When the reaction O-AlMe(OiPr)* + NH2 → O-AlMe(OCMe2)* + NH3 (hydrogen abstraction by a radical; following O-H* + AlMe2(OiPr) → O-AlMe(OiPr)* + CH4; the grafted Al is bonded to one O and one OH of the surface) on α-cristobalite SiO₂(101) at a hydroxyl coverage of 4.9 nm⁻² (one OH per silanol Si) (simulation cell of area 1.63 nm²) is calculated with r2SCAN+rVV10 (remark: the saddle may be that of another motion), the change in the cell's outward dipole (at the transition state, from the surface before the step) is 0.47 e Å.

When the etch step *Zr + *OH + HF(g) + NH3(g) → *Zr-F + H2O(g) + NH3(g) (HF turning OH into H2O, with NH3 as the proton's relay) on ZrO₂(001) (monoclinic phase), hydroxylated with 7.5 bridging OH/nm² (in-plane cell area of 1.07 nm²) is calculated with r2SCAN+rVV10, the change in the cell's outward dipole (after the step, with any gaseous product gone, from the surface before the step) is -0.07 e Å.

When the etch step HBr(g) → Br (on 1 In) + H (on 1 As) (HBr splitting its H-Br bond, starting over In and As) on adsorbate-free In₀.₅Ga₀.₅As(110) (in-plane cell area of 1.46 nm²) is calculated with r2SCAN+rVV10 (remark: the alloy is an ordered stand-in), the change in the cell's outward dipole (with the products adsorbed, from the surface before the step) is -0.26 e Å.

We ran r2SCAN+rVV10 on the reaction O-H* + TiCl4 → O-TiCl3* + HCl (first ligand exchange) on a-HfO₂ at a surface coverage of 6.7 OH/nm² (simulation cell of area 1.19 nm²) (remark: one patch of a glass that a learned potential made) and found that its change in the cell's outward dipole (after the step, with any gaseous product gone, from the surface before the step) is -0.42 e Å.

We ran r2SCAN+rVV10 on the etch step (*NH)2(*O)Si(OH) + H2O(g) → (*NH)2Si(OH)2 + *OH (H2O breaking the Si-O back bond) on amorphous Si₂N₂O terminated with 1.7 NH₂, 3.4 OH and 3.4 NH groups per nm² (site: Si, initial bonds: O 1.62 Å, O 1.66 Å, N 1.70 Å, N 1.73 Å, bond broken: 1.66 Å, cell area: 1.18 nm²) (remark: its edge-sharing tetrahedra may be unusually reactive; one patch of a glass that a learned potential made; one site of one small amorphous model; the surface is metastable, as it has a lower form) and found that its change in the cell's outward dipole (with the products adsorbed, from the surface before the step) is -0.15 e Å.

When the etch step (*Si)(*SiH)2Si(NH2) + HF(g) → (*Si)(*SiH)SiF(NH2) + *SiH2 (HF breaking the Si-Si chain bond) on Si(110) with a single hydrogen atom chemisorbed on each first-layer silicon atom (in-plane cell area of 1.25 nm²) is calculated with r2SCAN+rVV10, the change in the cell's outward dipole (at the transition state, from the surface before the step) is -0.10 e Å, the Hirshfeld charge of the reacting F atom (at the transition state) is -0.20 e, the Hirshfeld charge of the reacting H atom (at the transition state) is 0.02 e and the change in the cell's outward dipole (with the products adsorbed, from the surface before the step) is -0.03 e Å.

When the reaction Ga(CH3)3(g) + H* → Ga(CH3)2* + CH4(g) (exchange with a surface group; the two bonds swap partners) at a surface Ge atom next to Si on H-covered Si(001)-2×1 (2.36 nm² cell) is calculated with r2SCAN+rVV10, the change in the cell's outward dipole (at the transition state, from the surface before the step) is 0.27 e Å, the Hirshfeld charge of the reacting Ge atom (at the transition state) is 0.00 e, the Hirshfeld charge of the reacting H atom (at the transition state) is 0.00 e, the Hirshfeld charge of the reacting Ga atom (at the transition state) is 0.37 e, the Hirshfeld charge of the reacting C atom (at the transition state) is -0.18 e and the change in the cell's outward dipole (after the step, with any gaseous product gone, from the surface before the step) is 0.23 e Å.

We ran r2SCAN+rVV10 on the etch step (*Ge)(*GeH)2Ge(NH2) + H2O(g) → (*Ge)(*GeH)Ge(NH2)(OH) + *GeH2 (H2O breaking the Ge-Ge chain bond) on Ge(110), with one H on each top Ge atom (1.36 nm² cell) and found that its change in the cell's outward dipole (at the transition state, from the surface before the step) is 0.19 e Å, its Hirshfeld charge of the reacting O atom (at the transition state) is -0.19 e, its Hirshfeld charge of the reacting H atom (at the transition state) is 0.03 e and its change in the cell's outward dipole (with the products adsorbed, from the surface before the step) is 0.12 e Å.